The (110) surface of Ti4TaAl5 (space group P2/m) (10.3 Å film) was studied in optB88-vdW (remark: doubtful: it includes the strain energy of another functional's geometry), where its surface energy equals 2.11 J m-2. Within r2SCAN+D3(BJ), Mg substituting for In in InAt3 (space group C2/m) (1 in 8) is found to have a unit-cell edge length a of 7.478 Å, a unit cell dimension b of 13.01 Å, a c of 7.377 Å, an average of the 6 shortest interatomic distances from the doping site of 3.011 Å and a per-atom volume change ΔV/V_0 of -1.943 %. Within DFT-PBEsol, a slab cut parallel to the (11-20) plane of CoNiCu3 (approx. thickness 7 Å, Ru instead of the outermost Co) is found to have a DOS near E_F (about ±0.2 eV) of 0.839 states/eV per atom, a spin polarisation of the electronic states near the Fermi level of -40.93 % and a largest single-site spin moment (m_max) of 1.636 Bohr magnetons. Within MS0, Ti3Fe2Al (space group P4/mmm) (remark: doubtful: it includes the strain energy of another functional's geometry) is found to have an enthalpy of formation of -0.42 eV per atom. Within DFT-r2SCAN, the (101) surface of Hf5Fe4Pd (space group P4/mmm) (6.0 Å film) is found to have an average nearest-neighbor distance ⟨d_NN⟩ of 2.528 Å, a height difference between the highest and lowest nuclei in the film of 5.097 Å and a smallest interatomic separation of 2.446 Å. A two-dimensional structure of monoclinic Sb2AsS2 (space group C2/m) (1-layer-thick film) was studied in rVV10, where its cleavage energy E_cl equals 0.57 J m-2. The point defect Ni_Cr⁰ in hexagonal CrNiP (space group P-62m) (relative to the pure elements, supercell of 27 atoms) was studied in DFT-r2SCAN (remark: doubtful), where its energy of formation equals 0.43 eV. Within DFT-PBEsol, the point defect v_V⁰ (site 1 of 2) in monoclinic V4Mo5 (space group C2/m) (36-atom supercell) is found to have a DOS near E_F (about ±0.4 eV) of 0.763 states/eV per atom. A (110)-oriented surface of tetragonal ScFeAl2 (space group P4/mmm) (6.2 Å thin film) was studied in r2SCAN+rVV10, where its net spin moment equals 0.65 μB per atom. A (0001) film of Ba (about 14 Å thick, with Ca for the outermost Ba) was studied in DFT-PBEsol, where its work function equals 2.58 eV. Within HSEsol, orthorhombic ordered MoAs0.5P0.5 (space group Pmc2_1) is found to have a V/N of 14.8 Å^3/atom. tetragonal Cs2CaI2Cl2 (space group I4/mmm) was studied in DFT-HSE06, where its enthalpy of formation equals -2.01 eV per atom.